DFT results

When SrCu2Ge2 (space group I4/mmm) is calculated with DFT-r2SCAN, the cell volume per atom is 18.4 A^3/atom.
When the copper molybdenum oxide CuMo<sub>2</sub>O<sub>6</sub> (space group P-1) (element: Cu, temperature: 600, vacancies: 0) is calculated with PET-MAD corrected by r²SCAN, by classical dynamics, the log₁₀ Cu tracer diffusivity (or upper bound) in the defect-free crystal at 600 K from MD with a DFT-corrected potential is -5.16 cm²/s and the activation energy for Cu diffusion in the perfect crystal from MD with a DFT-corrected potential is 0.28 eV.
We ran DFT-r2SCAN on the lithium zinc tin sulfide Li<sub>2</sub>Zn<sub>3</sub>SnS<sub>6</sub> (space group P-42<sub>1</sub>m) and found that its net spin moment is 0.00 μB per atom.
When Ta2Ga3Ge (space group Amm2) is calculated with DFT-r2SCAN, the net spin moment is 0.00 μB per atom.
When K3MoO5 (space group P21/c) is calculated with r²SCAN+U (remark: the magnetic order is undecided), the net spin moment is 0.11 μB per atom.
When B1 Ge1 Ni4 (space group Pnma) is calculated with DFT-r2SCAN, the cell volume per atom is 10.2 A^3/atom.
When a (131) slab of calcium lanthanum germanide CaLaGe<sub>3</sub> (space group Cmcm) is calculated with DFT-PBEsol, the work function is 3.64 eV.
We ran HSE06+D3 on Cs6Sb2Se7 (space group P21/m) and found that its E<sub>form</sub> is -1.06 eV/atom.
We ran r²SCAN+rVV10 on Au7 F48 Ru1 Sb7 Sn1 (space group P1) and found that its mass per unit volume is 6.04 g/cc, its E<sub>compound</sub> − E<sub>competing</sub> phases is 100 meV atom⁻¹ and its cohesion energy is 3.54 eV/atom.
We ran r²SCAN+rVV10 on a (010) slab of cesium zinc scandium sulfide CsZnScS<sub>3</sub> (space group Cmcm) and found that its IP is 2.73 eV.
We ran DFT-r2SCAN on delafossite LuAgO<sub>2</sub> and found that its mass per unit volume is 8.38 g/cc, its E<sub>compound</sub> − E<sub>competing</sub> phases is -4 meV atom⁻¹ and its cohesion energy is 5.69 eV/atom.
When a (001) slab of Se4 Te4 Y5 (space group P2/m) is calculated with r²SCAN+rVV10, the specific surface energy is 0.13 J m⁻².
When Er2 Ru1 Si1 Sn2 Te1 (space group P4/nmm) is calculated with DFT-r2SCAN, the cell volume per atom is 23.6 A^3/atom.
We ran DFT-HSE06 on the titanium oxide TiO<sub>2</sub> (space group Pmmn) and found that its calculated VBM–CBM gap is 4.66 eV. As measured, TiO2 (anatase, I41/amd) has a band gap of 3.3 eV (298 K, stated as direct).
When a (0001) slab of copper telluride CuTe (space group P-3m1) is calculated with r²SCAN+D4, the specific surface energy is 0.16 J m⁻².
We ran DFT-r2SCAN on the nickel gallium silicide Ni<sub>2</sub>GaSi<sub>3</sub> (space group P-4m2) and found that its cell volume per atom is 13.3 A^3/atom.
We ran DFT-r2SCAN on a (010) slab of Cd4 Se1 Te3 (space group Pmn2<sub>1</sub>) and found that its specific surface energy is 0.25 J m⁻².
When the (10-12) surface of NaSr3Mn4O12 (space group P-3m1) is calculated with DFT-r2SCAN, the work function is 5.83 eV.
We ran DFT-r2SCAN on Al1 B6 Gd1 O18 Sr5 Y1 (space group P1) and found that its elastic shear modulus is 48 GPa and its elastic modulus is 117 GPa.
We ran DFT-r2SCAN on the radium rhodium hydride Ra<sub>2</sub>RhH<sub>6</sub> (space group Fm-3m) and found that its net spin moment is 0.00 μB per atom.
When Gd4 Hf2 K2 Mg1 O12 (space group C2/c) is calculated with DFT-r2SCAN, the mass per unit volume is 7.06 g/cc, the E<sub>compound</sub> − E<sub>competing</sub> phases is 40 meV atom⁻¹ and the cohesion energy is 6.51 eV/atom.
When the indium aluminum phosphide InAl<sub>3</sub>P<sub>4</sub> (space group P-43m) is calculated with DFT-r2SCAN, the elastic shear modulus is 46 GPa and the elastic modulus is 117 GPa.
We ran r²SCAN+rVV10 on SrZnSb2 (space group Pnma) and found that its net spin moment is 0.00 μB per atom.
We ran HSE06 with spin-orbit coupling where it matters, averaged at 300 K, over all directions on Al3 Cu2 Mg1 P1 S5 (space group P-4) (carriers: both) and found that its average hole effective mass (HSE06) is 2.08 mₑ.
When CuCrO2 (space group R-3m) is calculated with DFT-r2SCAN, the net spin moment is 0.00 μB per atom.
We ran DFT-r2SCAN on a (100) slab of lead titanium oxide Pb<sub>2</sub>TiO<sub>4</sub> (space group P4<sub>2</sub>/mbc) and found that its specific surface energy is 0.40 J m⁻².
When the magnesium iridium telluride Mg<sub>2</sub>Ir<sub>3</sub>Te<sub>6</sub> (space group P-31m) is calculated with DFT-PBEsol, the elastic shear modulus is 35 GPa and the elastic modulus is 89 GPa.
When the (010) surface of Tl11CuPa4F32 (space group Pm) is calculated with DFT-r2SCAN, the specific surface energy is 0.24 J m⁻².
When the gallium selenide GaSe (space group P-3m1) is calculated with r²SCAN+rVV10, the E<sub>form</sub> is -0.67 eV/atom. As measured, GaSe (phase not stated) has a formation enthalpy of -38 kcal/mol, or -0.824 eV/atom (298 K).
When O4 Pd1 Sb1 (space group P2<sub>1</sub>2<sub>1</sub>2) is calculated with DFT-r2SCAN, the bulk elastic modulus is 192 GPa.
When C3 Te1 Y2 (space group C2/m) is calculated with r²SCAN+rVV10, the E<sub>form</sub> is -0.55 eV/atom.
When Ge1 S3 Sc4 (space group Pnnm) is calculated with DFT-r2SCAN, the cell volume per atom is 18.8 A^3/atom.